{"formula": "CLa6Sb2 (111)", "sg": "Fm-3m, no. 225", "case": "thickness t = 17.3 Å", "xc": "hybrid DFT (HSE06)", "remark": "doubtful: it includes the strain energy of another functional's geometry", "surface energy [J/m2]": 0.6}
{"formula": "AgGaMg2S4 (100)", "sg": "I-42m, no. 121", "case": "thickness t = 8.5 Å", "xc": "DFT (LDA)", "electron affinity (EA) [eV]": 4.8}
{"formula": "CaSr8 (110)", "sg": "I4/mmm, no. 139", "case": "thickness t = 17.6 Å", "xc": "DFT (r2SCAN)", "workfunction [eV]": 2.6}
{"formula": "Ag2Cu3Pt", "sg": "Pmmm, no. 47", "case": "Zn(Ag) center, 1 of 12 replaced", "xc": "DFT (r2SCAN)", "N(E) within ~0.4 eV of E_F [states/eV per atom]": 0.309}
{"formula": "Li5Lu", "sg": "C2/m, no. 12", "xc": "PET-OMAD-S (machine-learned potential)", "formation enthalpy [eV/atom]": 0.1}
{"formula": "As2BaMg2", "sg": "I4/mmm, no. 139", "case": "V(As)^× center, supercell size: 45 atoms, reference: pure elements", "xc": "hybrid DFT (HSE06)", "remark": "doubtful: it includes the strain energy of another functional's geometry", "defect formation enthalpy ΔH_f [eV]": 3.5}
{"formula": "AsC2GeZr4 (11-20)", "sg": "P-6m2, no. 187", "case": "thickness t = 8.4 Å", "xc": "DFT (r2SCAN)", "surface energy [J/m2]": 1.9}
{"formula": "InPt7", "sg": "Fm-3m, no. 225", "case": "Pb(In) center, 1 of 4 replaced", "xc": "hybrid DFT (HSE06)", "N(E) within ~0.4 eV of E_F [states/eV per atom]": 0.794}
{"formula": "Al4As4GaInN2", "sg": "Cm, no. 8", "xc": "PET-OMAD-S (machine-learned potential)", "Voigt–Reuss–Hill shear modulus [GPa]": 34.84, "isotropic Young's modulus in the Voigt–Reuss–Hill (VRH) scheme [GPa]": 91.03, "frequency of the highest optical mode at Γ in the computed cell [1/cm]": 603.7, "Voigt-Reuss-Hill Poisson ratio ν_VRH": 0.306, "Vickers hardness predicted by an empirical model [GPa]": 5.261, "longitudinal wave velocity of the polycrystalline aggregate [km/s]": 5.259}
{"formula": "InMoNb14", "sg": "P4/mmm, no. 123", "case": "H(i)^× center, 32-atom supercell", "xc": "HSEsol", "N(E) within ~0.4 eV of E_F [states/eV per atom]": 0.822}
{"formula": "CSnTi3", "sg": "Pm-3m, no. 221", "xc": "vdW-DF-cx", "K_0 [GPa]": 157}
{"formula": "Ge2SiSn", "sg": "P3m1, no. 156", "case": "Sb(Sn) center (site 1 of 4), 1 of 12 replaced", "xc": "hybrid DFT (HSE06)", "remark": "doubtful: it includes the strain energy of another functional's geometry", "ΔE_sub [eV]": 0.6}
{"formula": "Cu3In4Ni5", "sg": "P2/m, no. 10", "xc": "hybrid DFT (HSE06)", "N(E) within ~0.4 eV of E_F [states/eV per atom]": 0.370}
{"formula": "CrPt3 (0001)", "sg": "P6_3/mmc, no. 194", "case": "thickness t = 4.5 Å", "xc": "DFT (r2SCAN)", "net magnetization [Bohr magnetons per atom]": 0.9}
{"formula": "Na2NbVS4", "sg": "P-6m2", "case": "neutral S vacancy (3-fold site), 32-atom cell", "xc": "DFT (r2SCAN)", "remark": "doubtful: the moment doesn't fit the electron count, so bands are partly filled on this k-mesh", "total magnetization of the cell [μB]": 4.75, "largest local magnetic moment (spin contribution) [μB]": 1.884}
{"formula": "Cs3LaI6", "sg": "P42/m", "case": "K substituting for Cs (next to 2 Cs and 8 I), 1 in 12", "xc": "DFT (LDA)", "remark": "doubtful: it includes the strain energy of another functional's geometry", "ΔE_sub [eV]": 0.3}
{"formula": "PdTi2Zn", "sg": "F-43m, no. 216", "case": "Sc(Ti) center (next to 4 Pd and 4 Ti), 1 of 16 replaced", "xc": "DFT (PBEsol)", "N(E) within ~0.4 eV of E_F [states/eV per atom]": 0.880, "DOS spin polarization near E_F [%]": 67.73, "total magnetization of the cell [μB]": 15.11, "largest local magnetic moment (spin contribution) [μB]": 1.102}
{"formula": "B2Nb3Ru5", "sg": "P4/mbm, no. 127", "case": "Cl(B) center, 1 of 8 replaced", "xc": "MACE-MPA-0 (machine-learned potential)", "ΔE_sub [eV]": 4.2}
{"formula": "strontium trisulfide", "sg": "P-42_1m, no. 113", "xc": "GW (G0W0@r2SCAN)", "calculated smallest valence-to-conduction band gap at the same k-point [eV]": 3.018}
{"formula": "Al4AuPd (101)", "sg": "P4/mmm, no. 123", "case": "thickness t = 3.4 Å", "xc": "DFT (r2SCAN)", "remark": "doubtful", "workfunction [eV]": 4.3}
{"formula": "CuIn", "sg": "P4/mmm", "xc": "DFT (PBEsol)", "mean atomic volume [Å³/atom]": 17}
{"formula": "As3Sc4Se", "sg": "Pm-3m, no. 221", "xc": "MS2", "mean atomic volume [Å³/atom]": 20}
{"formula": "Co2Fe2Pt", "sg": "R3m, no. 160", "case": "Fe(Pt)^× center, supercell size: 35 atoms, reference: pure elements", "xc": "DFT (r2SCAN)", "defect formation enthalpy ΔH_f [eV]": -0.1}
{"formula": "CuRu2Sc3", "sg": "P4/mmm, no. 123", "xc": "DFT (r2SCAN)", "N(E) within ~0.4 eV of E_F [states/eV per atom]": 0.521}
{"formula": "double perovskite strontium gallium tantalate", "sg": "Fm-3m, no. 225", "case": "S(O) center, 1 of 18 replaced", "xc": "r2SCAN+rVV10", "remark": "doubtful: the cell's symmetry or starting geometry may have kept it from a lower structure", "ΔE_sub [eV]": 4.4}
{"formula": "NTi3 (10-10)", "sg": "R-3c, no. 167", "case": "thickness t = 4.4 Å", "xc": "DFT (LDA)", "N(E) within ~0.2 eV of E_F [states/eV per atom]": 1.004}
{"formula": "FeO3Zn", "sg": "R-3, no. 148", "xc": "DFT (r2SCAN)", "N(E) within ~0.4 eV of E_F [states/eV per atom]": 0.327, "DOS spin polarization near E_F [%]": 95.46, "largest local magnetic moment (spin contribution) [μB]": 3.376}
{"formula": "Hf3InTi2 (010)", "sg": "Cmmm, no. 65", "case": "thickness t = 6.6 Å", "xc": "DFT (LDA)", "remark": "doubtful: it includes the strain energy of another functional's geometry", "surface energy [J/m2]": 2.4}
{"formula": "dicadmium stannate", "sg": "C2/m, no. 12", "xc": "DFT (LDA)", "effective mass of electrons [m_e]": 0.23, "experimental value": "Cd2SnO4 (phase not stated): electron mass 0.11 m_e (film, 4.7e+19 carriers per cm³, degenerate n-type, varies with carrier density)"}
{"formula": "Al3GaN2P2", "sg": "Cm, no. 8", "xc": "DFT (r2SCAN)", "calculated band gap [eV]": 0.0}
{"formula": "Fe2Ni3Pt3", "sg": "Pmmm, no. 47", "case": "Ni(Fe)^× center, 32-atom supercell", "xc": "DFT (r2SCAN)", "average outward displacement of the defect's nearest neighbors [Å]": -0.001, "max. displacement of host atoms [Å]": 0.018}
{"formula": "LaPtPdAl2", "sg": "P4/nmm", "xc": "TM", "remark": "doubtful: it includes the strain energy of another functional's geometry", "formation enthalpy [eV/atom]": -0.9}